When monoclinic LuCuO$_{3}$ (No. 12) is calculated with r2SCAN+U, the formation energy is -2.17 eV/atom.
We ran r2SCAN+U on rhombohedral Cu$_{2}$WReO$_{6}$ (No. 148) and found that its formation energy is -1.45 eV/atom.
We ran r2SCAN on trigonal PdGeTeO$_{6}$ (No. 149) and found that its formation energy is -1.12 eV/atom.
When orthorhombic La$_{2}$Zn$_{2}$BN$_{3}$ (No. 71) is calculated with r2SCAN, the formation energy is -1.06 eV/atom.
We ran r2SCAN on triclinic La$_{10}$ThCoNiSb$_{11}$ (No. 1) and found that its formation energy is -1.32 eV/atom.
When Y5C3P (Cmcm) is calculated with r2SCAN, the formation energy is -0.75 eV/atom.
When Ni2SeS (P-4) is calculated with r2SCAN+rVV10, the formation energy is -0.33 eV/atom.
We ran r2SCAN on orthorhombic Mg$_{3}$Ga$_{2}$O$_{6}$ (No. 51) and found that its formation energy is -2.56 eV/atom.
When Li2Ba4MgIrO6F6 (I4/mmm) is calculated with r2SCAN+rVV10, the formation energy is -3.11 eV/atom.
We ran r2SCAN+U on CsFeO2 (C2) and found that its formation energy is -1.60 eV/atom.
We ran r2SCAN+rVV10 on orthorhombic Sc$_{2}$SnS$_{4}$ (No. 36) and found that its formation energy is -1.71 eV/atom.
We ran r2SCAN on In2RuO5 (C2/m) and found that its formation energy is -1.51 eV/atom.
We ran r2SCAN+rVV10 on triclinic BaWC$_{2}$ (No. 1) and found that its formation energy is 0.04 eV/atom.
When tetragonal BaHgO$_{2}$ (No. 140) is calculated with r2SCAN, the formation energy is -1.71 eV/atom.
We ran r2SCAN+rVV10 on monoclinic AgSi$_{2}$As$_{3}$ (No. 9) (without spin polarization) and found that its formation energy is -0.01 eV/atom.
We ran r2SCAN on monoclinic Ge$_{3}$MoO$_{8}$ (No. 12) and found that its formation energy is -1.82 eV/atom.
We ran r2SCAN+rVV10 on trigonal Mg$_{3}$As$_{2}$ and found that its formation energy is -0.76 eV/atom. When Mg3As2 (phase not stated) is measured, the formation enthalpy is -440 kJ/mol (298 K, Knudsen effusion mass spectrometry).
We ran r2SCAN+rVV10 on tetragonal PdGa$_{2}$Se$_{4}$ (No. 122) and found that its formation energy is -0.45 eV/atom.
We ran r2SCAN+rVV10 on trigonal Mg$_{3}$BiAs$_{2}$P (No. 156) and found that its formation energy is -0.54 eV/atom.
We ran r2SCAN+rVV10 on monoclinic Ga$_{5}$BiP$_{4}$ (No. 6) and found that its formation energy is -0.37 eV/atom.
When monoclinic BiCu(CO$_{3}$)$_{2}$ (No. 4) is calculated with r2SCAN, the formation energy is -1.25 eV/atom.
We ran r2SCAN on monoclinic WCr$_{3}$Pt$_{4}$ (No. 12) and found that its formation energy is -0.10 eV/atom.
When monoclinic Cu$_{2}$AsF (No. 4) is calculated with r2SCAN+rVV10, the formation energy is -0.73 eV/atom.
We ran r2SCAN on orthorhombic ZnMn$_{2}$SiS$_{5}$ (No. 35) and found that its formation energy is -0.96 eV/atom.